1. β-Si₃N₄(101̄0) with 4.5 NH₂/nm² and 4.5 NH/nm², band of the antisymmetric Hf-N stretch of N bonded to two C and Hf (mixed with the rock of CH3 bonded to N; one mode per cell) at the reacting site after the step N-H* + Hf(NMe2)4 → N-Hf(NMe2)3* + HNMe2, 1.3 nm² per periodic cell: r2SCAN+rVV10 (remark: the product may have lower forms; less sure, as it couples to atoms that were held) band composition (share of the assigned motion) 32 %
2. bare W(110) surface, band of the skeletal bend at Si bonded to three C and three W (mixed with the W-C stretch of CH3 bonded to Si and W; symmetric W-Si stretch of Si bonded to three C and three W; one mode per cell) at the reacting site after the step SiMe3(NMe2) → SiMe3* + NMe2*, 1.1 nm² per periodic cell: r2SCAN+rVV10 (remark: the product may have lower forms) band composition (share of the assigned motion) 31 %
3. amorphous SiO2 with 4.1 OH per nm², band of the bend of OH bonded to Si (mixed with the motion of the slab's own bonds; the lower in wavenumber of 2 such; one mode per cell) at the reacting site before the step O-H* + SiMe3Cl → O-SiMe2Cl* + CH4, 1.5 nm² cell: r2SCAN+rVV10 (remark: one small patch, and a learned potential made the glass; less sure, as it couples to atoms that were held) band composition (share of the assigned motion) 70 %
4. Si(100)-(2×1) with the dangling bond of each dimer atom saturated by H, band of the bend of CH bonded to two C and Hf (mixed with the C-C stretch of CH bonded to two C and Hf; the 3rd highest in wavenumber of 6 such; 6 modes per cell) at the reacting site after the step Si-H* + Hf(MeCp)2Me(OMe) → Si-Hf(MeCp)2(OMe)* + CH4, 1.2 nm² per periodic cell: r2SCAN+rVV10 (remark: the product may have lower forms) band composition (share of the assigned motion) 59 %
5. hydroxylated (1̄11) face of monoclinic-phase HfO₂ with singly coordinated OH at 2.3 nm⁻² and bridging OH at 2.3 nm⁻², band of the bend of OH bonded to Hf (one mode per cell) at the reacting site before the step O-H* + Si2Cl6 → O-Si(SiCl3)Cl2* + HCl (SiCl3 = trichlorosilyl), 1.3 nm² per periodic cell: r2SCAN+rVV10 band composition (share of the assigned motion) 79 %
6. bare Mo(110), band of the rock of CH3 bonded to N (mixed with the antisymmetric N-C stretch of CH3 bonded to N; the 4th highest in wavenumber of 4 such; one mode per cell) at the reacting site after the step SiMe3(NMe2) → SiMe3* + NMe2*, 1.1 nm² cell: r2SCAN+rVV10 (remark: the product may have lower forms) band composition (share of the assigned motion) 48 %
7. Ir(111), with a quarter layer of O in fcc hollows (2×2), band of the rock of CH2 bonded to C and Ir (mixed with the skeletal bend at C bonded to three C and Ru; one mode per cell) at the reacting site after the step Ru(EtCp)2 → C14H17Ru* + H* (Ru(EtCp)2 dissociates at a C-H bond of an ethyl's CH3), 1.0 nm² per periodic cell: r2SCAN+rVV10 (remark: the product may have lower forms) band composition (share of the assigned motion) 46 %
8. bare Al(111) surface, band of the skeletal bend at C bonded to Mo and O (mixed with the skeletal bend at Mo bonded to three Al and five C; the highest in wavenumber of 4 such; 3 modes per cell) at the reacting site after the step Mo(CO)6 → Mo(CO)5* + CO*, 1.1 nm² per periodic cell: r2SCAN+rVV10 (remark: the product may have lower forms) band composition (share of the assigned motion) 54 %